Simulation summary

Calculations on YGd3O6 (R-3) with r2SCAN, with HSE06's ε∞ yield a highest vibration at Γ, with the longitudinal shift of 614 cm⁻¹ and a static birefringence of 0.25.
With r2SCAN+rVV10, with PBEsol+U's ε∞, we obtain for SnMnTl2Se4 (I-42m) a highest vibration at Γ, with the longitudinal shift of 253 cm⁻¹ and a largest principal refractive index of 3.22.
Calculations on Mo3InCd2Se8 (R-3m) with r2SCAN, with PBEsol+U's ε∞ yield a highest vibration at Γ, with the longitudinal shift of 239 cm⁻¹ and a largest principal refractive index of 3.07.
With r2SCAN+U, with HSE06's ε∞, we obtain for wolframite-type manganese tungstate a highest vibration at Γ, with the longitudinal shift of 887 cm⁻¹ and a static birefringence of 0.803.
With r2SCAN+U, with HSE06's ε∞, we obtain for Ni2CdTeO6 (R3) a highest vibration at Γ, with the longitudinal shift of 699 cm⁻¹.
Calculations on CaTi2O4-type ferroferric oxide with r2SCAN+U, with HSE06's ε∞ yield a highest vibration at Γ, with the longitudinal shift of 638 cm⁻¹ and a largest principal refractive index of 2.87.
Calculations on RhFeZnO4 (Imma) with r2SCAN+U, with HSE06's ε∞ yield a highest vibration at Γ, with the longitudinal shift of 653 cm⁻¹ and a largest principal refractive index of 2.34.
Calculations on NiBa3O4 (R-3c) with r2SCAN, with PBEsol+U's ε∞ yield a highest vibration at Γ, with the longitudinal shift of 627 cm⁻¹.